Compound, Symmetry, Case, Functional, Surface energy per unit area [J/m^2]
scheelite-type LuVO4, I41/a, (211) surface, DFT-r2SCAN, 1.1
LaYS3(111) surface, Ibca, -, DFT-r2SCAN, 0.5